DFT (PBEsol) gives a (100) slab of Ca1 Mg1 P4 Si2 (I-4) (film 15.8 angstroms in thickness) a surface energy σ of 0.84 J/m^2.

r2SCAN meta-GGA gives a (100) slab of strontium rhodium palladium phosphide (SrRhPdP2) (I-4m2) (film 6.2 angstroms in thickness) a surface energy σ of 0.92 J/m^2.

DFT (PBEsol) gives the (10-10) surface of Y2SnC (P63/mmc) (15.5 Å film) a surface energy σ of 1.42 J/m^2.

HSE06 hybrid DFT gives the (010) surface of Hg2Zn3Se4Te (R3m) (4.2 Å film) a surface energy σ of 0.16 J/m^2.

HISS+SOC predicts that a (11-20) slab of ordered Mg0.25Zn0.75Se0.75Te0.25 (R3m) (film 10.3 angstroms in thickness) (remark: doubtful: it includes the strain energy of another functional's geometry) has a surface energy σ of 0.37 J/m^2.

PET-MAD-S 1.6 (machine-learned potential) predicts that the (11-20) surface of Hf3ZrC2Sn2 (P3m1) (6.6 Å film) has a surface energy σ of 2.18 J/m^2.

r2SCAN+rVV10 gives a (11-20) slab of potassium zinc phosphide (KZnP) (P63/mmc) (film 8.1 angstroms in thickness) a surface energy σ of 0.70 J/m^2.

r2SCAN+D3(BJ) predicts that a (110) slab of intermetallic Au4Ag3Sn2 (C2/m) (film 7.7 angstroms in thickness) (remark: doubtful: it includes the strain energy of another functional's geometry) has a surface energy σ of 1.06 J/m^2.

PET-MAD-S 1.6 (machine-learned potential) gives a (001) slab of radium zirconium oxide (Ra2ZrO4) (I4/mmm) (film 13.8 angstroms in thickness) a surface energy σ of 0.38 J/m^2.

PET-OMAD-S+D3(BJ) (machine-learned potential) gives a (100) slab of ordered SrSe0.8Te0.2 (I4/m) (film 5.0 angstroms in thickness) a surface energy σ of 0.79 J/m^2.

optB86b-vdW gives a (100) slab of intermetallic TiPdNiAu (I-4m2) (film 11.5 angstroms in thickness) (remark: doubtful: it includes the strain energy of another functional's geometry) a surface energy σ of 2.23 J/m^2.

MACE-MPA-0 (machine-learned potential) predicts that the (100) surface of V2Mo5 (C2/m) (9.6 Å film) has a surface energy σ of 3.29 J/m^2.

mBEEF predicts that a (001) slab of intermetallic ScZnIn2 (Cmcm) (film 12.4 angstroms in thickness) (remark: doubtful: it includes the strain energy of another functional's geometry) has a surface energy σ of 0.84 J/m^2.

r2SCAN+SOC predicts that a (11-20) slab of cesium lead fluoride (Cs2PbF6) (P-3m1) (film 9.6 angstroms in thickness) (remark: doubtful: it includes the strain energy of another functional's geometry) has a surface energy σ of 0.28 J/m^2.

HSE06 hybrid DFT predicts that the (010) surface of Ba2ZnAl2 (Immm) (6.8 Å film) (remark: doubtful: it includes the strain energy of another functional's geometry) has a surface energy σ of 0.65 J/m^2.

r2SCAN+rVV10 gives the (10-10) surface of SrIn5 (P6/mmm) (9.0 Å film) a surface energy σ of 0.73 J/m^2.

r2SCAN meta-GGA predicts that a (110) slab of ordered Ga0.5Al0.5Bi (I-42d) (film 9.0 angstroms in thickness) has a surface energy σ of 0.43 J/m^2.

DFT (PBEsol) predicts that a (001) slab of thallium palladium selenide (Tl2Pd3Se4) (Fmmm) (film 12.0 angstroms in thickness) has a surface energy σ of 0.13 J/m^2.

DFT-LDA predicts that a (010) slab of intermetallic AgAl3 (Pmmn) (film 8.0 angstroms in thickness) (remark: doubtful: it includes the strain energy of another functional's geometry) has a surface energy σ of 1.21 J/m^2.

PET-OMAD-S (machine-learned potential) gives a (010) slab of scandium niobium phosphide (ScNbP) (Pnma) (film 5.3 angstroms in thickness) a surface energy σ of 2.12 J/m^2.

DFT-LDA predicts that a (110) slab of intermetallic TiPt2Cu (P4/mmm) (film 6.8 angstroms in thickness) (remark: doubtful: it includes the strain energy of another functional's geometry) has a surface energy σ of 1.77 J/m^2.

r2SCAN meta-GGA predicts that a (010) slab of intermetallic Ca3Zn4 (Immm) (film 4.4 angstroms in thickness) has a surface energy σ of 0.80 J/m^2.

r2SCAN meta-GGA predicts that a (10-10) slab of lithium niobium fluoride (Li2NbF6) (P-31m) (film 12.8 angstroms in thickness) has a surface energy σ of 0.36 J/m^2.

DFT-LDA predicts that the (001) surface of Ta10W (C2/m) (18.5 Å film) (remark: doubtful: it includes the strain energy of another functional's geometry) has a surface energy σ of 3.25 J/m^2.

r2SCAN+rVV10 gives a (100) slab of ordered PbS0.25Se0.75 (P21/m) (film 8.6 angstroms in thickness) a surface energy σ of 0.42 J/m^2.

HSE06 hybrid DFT gives a (110) slab of intermetallic Mg2Zn3Ga4 (Fmmm) (film 4.4 angstroms in thickness) (remark: doubtful: it includes the strain energy of another functional's geometry) a surface energy σ of 0.66 J/m^2.

DFT (PBEsol) gives a (010) slab of intermetallic La2RhGa (P21/m) (film 5.9 angstroms in thickness) a surface energy σ of 1.04 J/m^2.

DFT (PBEsol) gives a (001) slab of intermetallic Ni2AuGa (Pmma) (film 12.3 angstroms in thickness) a surface energy σ of 1.77 J/m^2.

PET-OMat-S (machine-learned potential) gives a (110) slab of intermetallic La2PdGa (P4/mmm) (film 12.9 angstroms in thickness) a surface energy σ of 0.69 J/m^2.

r2SCAN+SOC predicts that a (010) slab of intermetallic TaNb2 (Cmmm) (film 13.9 angstroms in thickness) has a surface energy σ of 2.45 J/m^2.

DFT-LDA predicts that the (100) surface of CdHgS2 (P-4m2) (10.4 Å film) (remark: doubtful: it includes the strain energy of another functional's geometry) has a surface energy σ of 0.44 J/m^2.

DFT (PBEsol) gives a (110) slab of indium tantalum oxide (InTaO3) (C2/m) (film 12.5 angstroms in thickness) a surface energy σ of 0.50 J/m^2.